compound	space group	system	method	remark	result
TaVCrRu	P4mm, no. 99	-	LDA	-	D(E) averaged from about 0.2 eV below to about 0.2 eV above E_F 0.490 states/eV per atom; average Fermi velocity 3.331 10⁵ m/s
ScPt2Zn3	P6/mmm, no. 191	-	PBEsol	-	D(E) averaged from about 0.2 eV below to about 0.2 eV above E_F 0.548 states/eV per atom; VRH shear modulus G 53.89 GPa; VRH Young's modulus 144.2 GPa; second-order elastic constant C11 207.4 GPa; second-order elastic constant C12 113.3 GPa; second-order elastic constant C13 104.4 GPa
MgYZn2Pb	I-4m2, no. 119	-	AM05	-	D(E) averaged from about 0.2 eV below to about 0.2 eV above E_F 0.254 states/eV per atom
Sc2HfN	Immm, no. 71	-	MN15-L	-	D(E) averaged from about 0.2 eV below to about 0.2 eV above E_F 0.724 states/eV per atom; average Fermi velocity 2.899 10⁵ m/s
Ti2VSi2	P4/mbm, no. 127	+1% strain along the [110] axis, no transverse cell relaxation	BEEF-vdW	-	D(E) averaged from about 0.2 eV below to about 0.2 eV above E_F 0.576 states/eV per atom; E(ε) − E(0) 1.387 meV/atom; uniaxial stress σ (positive in tension) 3.116 GPa
LaScAl2	Fm-3m, no. 225	constrained to the LaScZn2 lattice	PBEsol	-	D(E) averaged from about 0.2 eV below to about 0.2 eV above E_F 0.401 states/eV per atom; average Fermi velocity 4.285 10⁵ m/s; orientationally averaged unscreened plasma frequency 3.484 eV; direction-averaged ρλ 22.58 10⁻¹⁶ Ω m²
MgPt2In	Cmcm	-	PBEsol	-	D(E) averaged from about 0.2 eV below to about 0.2 eV above E_F 0.252 states/eV per atom; VRH shear modulus G 51.66 GPa; VRH Young's modulus 139.3 GPa; Poisson's ratio from the Hill-averaged bulk and shear moduli 0.348; polycrystalline longitudinal elastic wave velocity v_l 4.066 km/s; transverse sound velocity v_t of the polycrystalline aggregate 1.963 km/s
NbMoSi	Fmmm, no. 69	-	optB88-vdW	-	D(E) averaged from about 0.2 eV below to about 0.2 eV above E_F 0.848 states/eV per atom
Sc2ZrAlC	P4/mmm, no. 123	-	LDA	-	D(E) averaged from about 0.2 eV below to about 0.2 eV above E_F 0.386 states/eV per atom
TiHg	P4/nmm, no. 129	-	r²SCAN+D3(BJ)-ATM	doubtful	D(E) averaged from about 0.2 eV below to about 0.2 eV above E_F 0.749 states/eV per atom; average Fermi velocity 3.676 10⁵ m/s
NiAs-type IrSn	P6_3/mmc, no. 194	at a pressure of 1.5 GPa	r²SCAN	-	D(E) averaged from about 0.2 eV below to about 0.2 eV above E_F 0.359 states/eV per atom; average Fermi velocity 8.469 10⁵ m/s
CaCo2Ge2	I4/mmm, no. 139	-	HISS	-	D(E) averaged from about 0.2 eV below to about 0.2 eV above E_F 0.203 states/eV per atom
rock-salt TiC	Fm-3m	+1% uniaxial strain along [110]	r²SCAN	-	D(E) averaged from about 0.2 eV below to about 0.2 eV above E_F 0.129 states/eV per atom; E(ε) − E(0) 1.339 meV/atom; uniaxial stress σ (positive in tension) 4.373 GPa
chromium mononitride	P-6m2, no. 187	-	r²SCAN+SOC	-	D(E) averaged from about 0.2 eV below to about 0.2 eV above E_F 0.691 states/eV per atom
ScRh2NiB	P4/mmm	-	PBEsol	-	D(E) averaged from about 0.2 eV below to about 0.2 eV above E_F 0.062 states/eV per atom; VRH shear modulus G 95.85 GPa; VRH Young's modulus 249.1 GPa; second-order elastic constant C11 411.1 GPa; second-order elastic constant C12 124.6 GPa; second-order elastic constant C13 107.0 GPa
ordered CdS0.75Se0.25	I4/mmm, no. 139	+2% strain along the [100] axis, no transverse cell relaxation	PBEsol	-	D(E) averaged from about 0.2 eV below to about 0.2 eV above E_F 0.178 states/eV per atom; E(ε) − E(0) 3.184 meV/atom; uniaxial stress σ (positive in tension) 2.414 GPa
TaNbSi3C5	P3m1	at 3 GPa	HSE06	doubtful: the average over energy may be far from the value at the Fermi level itself, and can even change the other way	D(E) averaged from about 0.2 eV below to about 0.2 eV above E_F 0.255 states/eV per atom
YZn2Si2	C2/m, no. 12	constrained to the YAl2Si2 lattice	vdW-DF3-opt2	-	D(E) averaged from about 0.2 eV below to about 0.2 eV above E_F 0.309 states/eV per atom
W2MoB2	P4/mbm, no. 127	-	HSE06	-	D(E) averaged from about 0.2 eV below to about 0.2 eV above E_F 0.344 states/eV per atom
europium digermanide	I4/mmm, no. 139	-	r²SCAN	-	D(E) averaged from about 0.2 eV below to about 0.2 eV above E_F 1.465 states/eV per atom; average Fermi velocity 1.861 10⁵ m/s; near-E_F spin polarization 69.70 %; maximum atom-resolved spin moment 6.716 Bohr magnetons
Ta2Pd	I4/mmm, no. 139	-	HSE06	-	D(E) averaged from about 0.2 eV below to about 0.2 eV above E_F 0.782 states/eV per atom; average Fermi velocity 4.336 10⁵ m/s
Hf4BN	Cmmm, no. 65	-	mBEEF	-	D(E) averaged from about 0.2 eV below to about 0.2 eV above E_F 0.544 states/eV per atom
BaRh2Sn	R-3m, no. 166	+0.75% uniaxial strain parallel to [0001]	TM	-	D(E) averaged from about 0.2 eV below to about 0.2 eV above E_F 0.728 states/eV per atom; average Fermi velocity 4.137 10⁵ m/s
TaW3Mo4	Pmmm, no. 47	(100) in-plane biaxial strain of +1.5%, no out-of-plane cell relaxation	HISS	-	D(E) averaged from about 0.2 eV below to about 0.2 eV above E_F 0.347 states/eV per atom; E(ε) − E(0) 16.01 meV/atom; average of the two in-plane principal stresses (tension taken as positive) 10.49 GPa
ordered BaHf0.5Ti0.5RhAs2	C222, no. 21	constrained to the Ba2HfTiRh2P4 lattice	mBEEF	-	D(E) averaged from about 0.2 eV below to about 0.2 eV above E_F 0.376 states/eV per atom
α-diplatinum silicide	-	(100) biaxial strain, ε = -1.2%	HSE12	-	D(E) averaged from about 0.2 eV below to about 0.2 eV above E_F 0.199 states/eV per atom; average Fermi velocity 12.80 10⁵ m/s; E(ε) − E(0) 4.494 meV/atom; average of the two in-plane principal stresses (tension taken as positive) -3.921 GPa
Ga3NAs2	P3m1, no. 156	at a pressure of 6 GPa	HSE06	-	D(E) averaged from about 0.2 eV below to about 0.2 eV above E_F 0.062 states/eV per atom
Sc7In	Fm-3m, no. 225	-	PBEsol	-	D(E) averaged from about 0.2 eV below to about 0.2 eV above E_F 1.400 states/eV per atom; VRH shear modulus G 32.00 GPa; VRH Young's modulus 81.59 GPa; second-order elastic constant C11 83.09 GPa; second-order elastic constant C12 49.03 GPa; second-order elastic constant C44 48.76 GPa
Cu3WAs2	P-4m2	on the lattice of CrCu3As2	r²SCAN	-	D(E) averaged from about 0.2 eV below to about 0.2 eV above E_F 0.287 states/eV per atom
ZrMoN	P4/nmm, no. 129	at a pressure of 8 GPa	revTPSS	-	D(E) averaged from about 0.2 eV below to about 0.2 eV above E_F 0.413 states/eV per atom
TiCuAg	I4mm, no. 107	-	r²SCAN	-	D(E) averaged from about 0.2 eV below to about 0.2 eV above E_F 0.392 states/eV per atom; average Fermi velocity 3.962 10⁵ m/s; near-E_F spin polarization 36.97 %; maximum atom-resolved spin moment 0.517 Bohr magnetons
BaInAlGe2	P3m1	-	WC	-	D(E) averaged from about 0.2 eV below to about 0.2 eV above E_F 0.138 states/eV per atom